Simulation summary

Fe₇W (space group Im3̄m, #229); r²SCAN; total magnetic moment per atom 1.88 μ_B/atom
Cs₂TlNiF₆ (space group Fm3̄m, #225); LDA; total magnetic moment per atom 0.10 μ_B/atom